First-principles data

α-sodium aluminate by DFT-r2SCAN => r2SCAN electronic dielectric constant 2.79
ZnAl₂SiN₄ [Pc] by DFT-r2SCAN => r2SCAN electronic dielectric constant 4.49
Sr₃Th₃F₁₆ [P31m] by DFT-r2SCAN => r2SCAN electronic dielectric constant 3.08
Ca₂WTeO₈ [P2/c] by DFT-r2SCAN => r2SCAN electronic dielectric constant 3.46
LiSrCdAsS [P3̄m1] by DFT-r2SCAN => r2SCAN electronic dielectric constant 6.76
InAlN2 [Pna21] by DFT-r2SCAN => r2SCAN electronic dielectric constant 5.46
LaCuI₄ [P4/nbm] by DFT-r2SCAN => r2SCAN electronic dielectric constant 5.05
Ba2CdAs2 [Pnma] by DFT-r2SCAN => r2SCAN electronic dielectric constant 9.49
RbAc₆P₅Te₂ [R3̄m] by DFT-r2SCAN => r2SCAN electronic dielectric constant 9.23
Al₅V₅O₂₀·H₂O [P1] by DFT-r2SCAN => r2SCAN electronic dielectric constant 2.51
Lu7GeNb7WO32 [P2] by DFT-r2SCAN => r2SCAN electronic dielectric constant 4.91
Li₃SbAs₂O₉ [P3̄] by DFT-r2SCAN => r2SCAN electronic dielectric constant 3.40
rutile tin dioxide by DFT-r2SCAN => r2SCAN electronic dielectric constant 4.09 [expt.: electronic permittivity = 3.92 (rutile, low temperature)]
ordered Hg₀.₅Zn₀.₅SiAs₂ [I4̄] by DFT-r2SCAN => r2SCAN electronic dielectric constant 12.98
Zr₄O₆(OH)₄·H₂O [C2/c] by DFT-r2SCAN => r2SCAN electronic dielectric constant 3.85
Lu₈Si₄O₁₉(O₂) [P1] by DFT-r2SCAN => r2SCAN electronic dielectric constant 3.38